{"formula": "bond cleavage in CH3CH2OH* yielding CH2CH2OH* and H* on the (111) facet of Rh after preadsorption of 1.9 C5H4Et per nm²", "case": "slab cell with a surface area of 1.57 nm²", "xc": "RPBE//rev-vdW-DF2", "remark": "the reactant is unbound in this method, so this means little", "ETS − EIS, with the adsorbed reactant as initial state [eV]": 0.82}
{"formula": "OH-terminated α-cristobalite SiO2(101) with 4.9 single Si-OH groups per nm²", "case": "band of the O-H stretch of weakly hydrogen-bonded OH bonded to Si (the lower in wavenumber of 2 such; 2 modes per cell) at the reacting site before the step O-SiMe3* + Si2Cl6 → O-Si(SiCl3)Cl2* + SiMe3Cl (earlier: SiMe3(NMe2) binds at O-H and loses NMe2 as HNMe2; SiCl3 = trichlorosilyl), 1.6 nm² per periodic cell", "xc": "r2SCAN+rVV10", "remark": "not checked against measurements", "IR intensity per cell with the field normal to the surface [km/mol]": 31}
{"formula": "pristine molybdenum (110) substrate", "case": "surface Mo atom (bonded to 10 Mo, and to C of the adsorbate; level with the adsorbate-free surface's top heavy atom; one of 3 alike) beside intact adsorbed CoCp2, coverage 0.89 × 10¹⁴ cm⁻²", "xc": "r2SCAN ΔSCF on r2SCAN+rVV10 geometries", "remark": "its lab check passed, but had no case like this; partly dissociated, with a bond stretched by over 18%", "Mo 3d5/2 core-level binding energy relative to EF (calibrated against one experimental peak) [eV]": 227.72, "Mo 3d5/2 relative binding energy (substrate line set to zero) [eV]": -0.18, "Mo 3d5/2 initial-state shift vs. the substrate line [eV]": -0.10, "screening component of the substrate-referenced molybdenum 3d5/2 binding-energy shift [eV]": -0.08}
{"formula": "aluminum arsenide", "sg": "F-43m", "case": "recoiling As atom, E_PKA = 14.3 eV, one run, T = 0 K, 144 atoms, CN = 4 (Al), initial velocity along [1 0.08 0.09], 55° off the PKA→bonded neighbor vector, impact parameter b = 1.5 Å to Al 4.5 Å ahead", "xc": "PBEsol on r2SCAN geometries", "remark": "not checked against measurements", "E_stored (relaxed defect configuration) [eV]": 6.72}
{"formula": "Ir(hfac)(CO)2/NH3/H2 thermal ALD process for Ir on Ir(111)", "case": "doses: 10 Pa for 2 s then 100 Pa for 10 s then 100 Pa for 10 s, with 5 s purges, hfac: hexafluoroacetylacetonate", "xc": "a mean-field microkinetic model on optB88-vdW//rev-vdW-DF2 (worse than guessing on published processes)", "remark": "this model missed its lab check; the model has no sink for the precursor's carbon, so any that stays limits growth", "lower limit of the ALD temperature window (scanned from 50 to 400 °C) [°C]": 300}
{"formula": "the transition state in the aqueous cleavage of the Zr-O bond of ZrF3-OSi(OH)3 (a cluster model of a silicate of Zr) by acid hydrolysis with H3O⁺", "case": "3 further explicit waters, etchant at 1 mol/L, hydrolysis; at this point: Zr-O breaks", "xc": "B3LYP-D4/C-PCM", "Zr(central)–O(leaving) bond length [Å]": 2.692, "imaginary frequency (absolute value) [cm^-1]": 64}
{"formula": "clean GaN(10-10) surface", "case": "surface Ga atom (bonded to 3 N, and to O of the adsorbate; level with the adsorbate-free surface's top heavy atom) beside intact adsorbed HCOOH, coverage 1.01 × 10¹⁴ cm⁻²", "xc": "PBEsol ΔSCF on r2SCAN+rVV10 geometries", "remark": "its lab check passed, but had no case like this; at best metastable, as a reacted form is lower", "Ga 2p3/2 relative binding energy (substrate line set to zero) [eV]": 0.34}
{"formula": "reaction Ru(acac)3(g) + 45/16 Al(CH3)3(g) → Ru(s) + 45/16 Al(acac)(CH3)2(g) + 3/8 CHCCHCO(g) + 9/4 CH4(g)", "case": "acac: acetylacetonate", "xc": "optB88-vdW//rev-vdW-DF2", "remark": "this method missed its lab check, putting depositions too far uphill", "electronic reaction energy ΔEr [eV]": -6.26, "Gibbs free energy of reaction at 200 °C and 1 bar partial pressure of each gas [eV]": -7.04, "Gibbs free energy of reaction at 300 °C and 1 bar partial pressure of each gas [eV]": -7.20, "Gibbs free energy of reaction at 400 °C and 1 bar partial pressure of each gas [eV]": -7.35}
{"formula": "amorphous ternary oxide containing indium and gallium in a mole ratio of 1 to 5", "case": "Ga atom (bonded to 6 O at 1.80 to 2.23 Å), pristine structure from quench run 5", "xc": "r2SCAN with semicore states", "remark": "such values missed their lab check; a learned potential made the glass", "C_Q(⁷¹Ga) [MHz]": -41.5}
{"formula": "adsorbate-free GaP(001)-2×4 with mixed dimers", "case": "reaction H2O(g) → OH* + H* (dissociative adsorption; OH goes to the Ga atom and H to the P atom) at the two atoms of one dimer (bare Ga and bare P), A_cell = 2.36 nm²", "xc": "rev-vdW-DF2//r2SCAN+rVV10", "remark": "r2SCAN+rVV10 missed its lab check on barriers", "reaction barrier with respect to the adsorbed initial state [eV]": 0.67, "ETS relative to the separated reactants [eV]": 0.20, "activation energy of the backward reaction [eV]": 0.88}
{"formula": "pristine tungsten (110) substrate", "case": "Ta atom (bonded to 5 Cl, and to 3 W of the surface) of intact adsorbed TaCl5, coverage 0.88 × 10¹⁴ cm⁻²", "xc": "r2SCAN ΔSCF on r2SCAN+rVV10 geometries", "remark": "its lab check passed, but had no case like this; partly dissociated, with a bond stretched by over 18%; its calibration, in a metal, may not carry over; at best metastable, as a reacted form is lower; less sure for a transition metal in a compound", "Ta 4f7/2 core-level binding energy relative to EF (calibrated against one experimental peak) [eV]": 23.85}
{"formula": "COS adsorbed on bare monoclinic ZrO2(-111)", "case": "coverage 0.75 per nm², intact", "xc": "rev-vdW-DF2//r2SCAN+rVV10", "remark": "not checked against measurements", "adsorption energy, negative when adsorption is favourable [eV]": -1.12}